When Hf6IrN4 in Cmcm, orthorhombic is calculated with DFT (r2SCAN), the mean atomic volume is 13.8 Å^3/atom. When Na5Li3Cl8 in R-3m, rhombohedral is calculated with DFT (r2SCAN), the energy above the hull (EAH) is 17 meV atom⁻¹, the crystal binding energy relative to isolated atoms is 3.35 eV atom⁻¹ and the density is 2.17 g cm⁻³. We ran r²SCAN+rVV10 on ZnSnSbP in I212121, orthorhombic and found that its calculated Eg is 0.16 eV. We ran DFT (r2SCAN) on HfZn2Al5 in C2/m, monoclinic and found that its magnitude of the Zn quadrupole coupling constant is 13.6 MHz and its highest nuclear quadrupole resonance frequency of zinc is 3.74 MHz. We ran DFT (r2SCAN) on Sc2ZrGaO in P4/mmm, tetragonal and found that its formation energy is -1.52 eV atom⁻¹. When Ca2In3PaTe6 in C2/m, monoclinic is calculated with r²SCAN+rVV10, the energy above the hull (EAH) is 59 meV atom⁻¹, the crystal binding energy relative to isolated atoms is 3.85 eV atom⁻¹, the density is 5.81 g cm⁻³ and the spin-orbit-corrected formation energy per atom is -0.993 eV atom⁻¹. We ran DFT (r2SCAN) on La3Ru2Ga4 in C2/m and found that its compression modulus is 79 GPa. When Cu2PdF8 in C2/m, monoclinic is calculated with r²SCAN+U+rVV10, the mean Cu Bader volume is 9.1 Å^3, the mean Pd Bader volume is 10.7 Å^3 and the mean F Bader volume is 12.9 Å^3. When BaGe7P12 in R-3, rhombohedral is calculated with DFT (r2SCAN), the mean Ba Bader volume is 29.3 Å^3, the mean Ge Bader volume is 16.7 Å^3 and the mean P Bader volume is 24.2 Å^3. When Co5RhTe12 in C2/m is calculated with r²SCAN+rVV10, the per-atom electron population of the occupied Co(3d) states is 8.0, the occupied Co 3d band center relative to the Fermi level is -1.61 eV, the per-atom electron population of the occupied Rh(4d) states is 8.4, the occupied Rh 4d band center relative to the Fermi level is -2.72 eV, the per-atom electron population of the occupied Te(5s) states is 1.9 and the occupied Te 5s band center relative to the Fermi level is -11.45 eV. When HoNiP in P63/mmc, hexagonal is calculated with DFT (r2SCAN), the absorptive part of the interband relative permittivity at 0.5 eV is 23, the absorptive part of the interband relative permittivity at 0.75 eV is 18, the absorptive part of the interband relative permittivity at 1 eV is 16, the absorptive part of the interband relative permittivity at 1.25 eV is 15, the absorptive part of the interband relative permittivity at 1.5 eV is 14 and the absorptive part of the interband relative permittivity at 2 eV is 13. We ran DFT (r2SCAN) on Zr2V2GeSi in P4mm, tetragonal and found that its per-atom electron population of the occupied Zr(4d) states is 3.1, its occupied Zr 4d band center relative to the Fermi level is -1.89 eV, its per-atom electron population of the occupied V(3d) states is 4.0, its occupied V 3d band center relative to the Fermi level is -1.58 eV, its per-atom electron population of the occupied Ge(4s) states is 1.3 and its occupied Ge 4s band center relative to the Fermi level is -9.16 eV. When TlIrF6 in R-3 is calculated with DFT (r2SCAN), the m* of holes parallel to the (001) plane is 9.6 mₑ and the m*h,∥c is 7.6 mₑ. We ran r²SCAN+rVV10 on Cs2Sc2ZrSe6 in C2/m and found that its calculated Eg is 1.38 eV. When Ho3Co2Ge3 in Cmcm, orthorhombic is calculated with DFT (r2SCAN), the cobalt electric field gradient (Vzz) is -5.86 ×10²¹ V/m², the cobalt electric field gradient (EFG) asymmetry parameter is 0.86, the magnitude of the Co quadrupole coupling constant is 59.5 MHz and the highest nuclear quadrupole resonance frequency of cobalt is 11.7 MHz. We ran hybrid DFT (HSE06) on BaInAlTe4 in P4/nbm, tetragonal and found that its calculated minimum vertical gap between the valence and conduction bands is 1.83 eV, its calculated band gap with SOC is 1.36 eV and its calculated min. direct gap (incl. SOC) is 1.53 eV.